Calculated properties

Na₂Al₂Si₃O₁₀ [P-1] by DFT-r2SCAN → magnetic moment per atom 0.00 μ_B/atom
copper nickel niobium selenide (CuNiNb₂Se₆) [R3m] by r²SCAN+rVV10 → ΔH_f -0.69 eV per atom